| Crystal | Space group | Functional | Mean distance from the Bi site to its 12 nearest neighbours [Å] |
|---|---|---|---|
| monoclinic Ag7Bi3 | C2/m | r2SCAN | 3.137 |